Q: What does DFT-r2SCAN give for Nb$_6$AsSeS$_6$ (space group Pm)?
A: The largest local moment is 0.95 μ_B, the volume magnetization μ$_{0M}$ is 0.01 T and the modulus of the electron spin polarization P(E$_F$) is 12 %.

Task: estimate the DFT-HSE06 result for samarium nickel oxide (space group R$\bar{3}$) (remark: 4f moments left out).
Answer: largest local moment 1.60 μ_B, volume magnetization μ$_{0M}$ 0.22 T and E(lowest non-FM order) − E(FM) 3 meV per magnetic atom

Q: What does DFT-r2SCAN give for Ir2TiAl (space group I4/mmm) (remark: the magnetic order is undecided)?
A: The largest local moment is 0.31 μ_B, the volume magnetization μ$_{0M}$ is 0.16 T, the modulus of the electron spin polarization P(E$_F$) is 0.00 % and the E(lowest non-FM order) − E(FM) is 4 meV per magnetic atom.

Task: estimate the r²SCAN+rVV10 result for OsRuTa$_2$ (space group Fm$\bar{3}$m) (remark: the magnetic order is undecided).
Answer: largest local moment 0.74 μ_B, volume magnetization μ$_{0M}$ 0.18 T, modulus of the electron spin polarization P(E$_F$) 42 % and E(lowest non-FM order) − E(FM) 9.2 meV per magnetic atom

Task: estimate the DFT-r2SCAN result for orthorhombic chromium monoboride.
Answer: largest local moment 0.59 μ_B, volume magnetization μ$_{0M}$ 0.00 T, modulus of the electron spin polarization P(E$_F$) 0.00 % and E(lowest non-FM order) − E(FM) -8 meV per magnetic atom

Q: What does DFT-r2SCAN give for CuIr (space group R$\bar{3}$m) (remark: the magnetic order is undecided)?
A: The largest local moment is 0.25 μ_B, the volume magnetization μ$_{0M}$ is 0.13 T, the modulus of the electron spin polarization P(E$_F$) is 9 % and the E(lowest non-FM order) − E(FM) is 1 meV per magnetic atom.

Task: estimate the r²SCAN+rVV10 result for Ti$_4$SeS (space group P4mm).
Answer: largest local moment 1.13 μ_B, volume magnetization μ$_{0M}$ 0.00 T, modulus of the electron spin polarization P(E$_F$) 0.00 % and E(lowest non-FM order) − E(FM) -17 meV per magnetic atom

Task: estimate the DFT-r2SCAN result for Ti$_2$Mg$_3$H (space group Cmcm).
Answer: largest local moment 0.55 μ_B, volume magnetization μ$_{0M}$ 0.00 T, modulus of the electron spin polarization P(E$_F$) 0.00 % and E(lowest non-FM order) − E(FM) -41 meV per magnetic atom

Q: What does DFT-r2SCAN give for Mo$_2$Ca$_3$O$_7$ (space group Cmc2$_1$)?
A: The largest local moment is 0.87 μ_B, the volume magnetization μ$_{0M}$ is 0.00 T and the E(lowest non-FM order) − E(FM) is -117 meV per magnetic atom.

Task: estimate the DFT-r2SCAN result for V3W (space group Fm-3m).
Answer: largest local moment 0.96 μ_B, volume magnetization μ$_{0M}$ 0.00 T, modulus of the electron spin polarization P(E$_F$) 0.00 % and E(lowest non-FM order) − E(FM) -15 meV per magnetic atom

Q: What does DFT-r2SCAN give for Co$_{20}$Mn$_{18}$ZrTh (space group I4/m)?
A: The largest local moment is 3.23 μ_B, the volume magnetization μ$_{0M}$ is 1.91 T, the modulus of the electron spin polarization P(E$_F$) is 98 % and the E(lowest non-FM order) − E(FM) is 47 meV per magnetic atom.

Q: What does r²SCAN+U+rVV10 give for PdCuSi$_2$O$_6$ (space group Pmma)?
A: The largest local moment is 0.74 μ_B, the volume magnetization μ$_{0M}$ is 0.00 T and the E(lowest non-FM order) − E(FM) is -1 meV per magnetic atom.

Task: estimate the DFT-r2SCAN result for Al$_3$Fe$_5$Nb$_4$ (space group R$\bar{3}$m).
Answer: largest local moment 2.42 μ_B, volume magnetization μ$_{0M}$ 0.00 T, modulus of the electron spin polarization P(E$_F$) 0.00 % and E(lowest non-FM order) − E(FM) -64.7 meV per magnetic atom

Task: estimate the DFT-r2SCAN result for Mn6AlSi (space group P4/mmm).
Answer: largest local moment 3.55 μ_B, volume magnetization μ$_{0M}$ 0.35 T, modulus of the electron spin polarization P(E$_F$) 77 % and E(lowest non-FM order) − E(FM) -195 meV per magnetic atom

Q: What does r²SCAN+rVV10 give for V$_2$AlSe$_4$ (space group P2$_1$/m) (remark: the magnetic order is undecided)?
A: The largest local moment is 2.26 μ_B, the volume magnetization μ$_{0M}$ is 0.16 T, the modulus of the electron spin polarization P(E$_F$) is 3 % and the E(lowest non-FM order) − E(FM) is -21 meV per magnetic atom.

Task: estimate the r²SCAN+rVV10 result for FeSb$_2$Se$_4$ (space group C2/m).
Answer: largest local moment 3.38 μ_B, volume magnetization μ$_{0M}$ 0.00 T and E(lowest non-FM order) − E(FM) -31 meV per magnetic atom